When PtNi4Zn5 in C2/m (-1.5% uniaxial strain along [100]) is calculated with PBE, the mean atomic volume is 13 Å3/atom.